Computed values

compound & symmetry & method & result \\
\hline
CsNaCdS₂ & I-4m2, tetragonal & r²SCAN+D3(BJ) & hole effective mass m_h* harmonically averaged over directions 0.850 m₀ \\
YNiSi & P6₃/mmc, hexagonal & MS-B86bl & mean atomic volume 18 A^3/atom \\